Ca3PCl3 (space group Pm-3m, #221), -1.5% biaxial strain in the (001) plane by PBEsol → mass density 2.466 g cm⁻³, mean nearest-neighbour (NN) spacing 2.771 Å, distance from phosphorus to the closest atom in its first coordination shell 2.771 Å, maximum distance from P to its first-shell neighbors 2.824 Å, (001) out-of-plane strain 0.396 %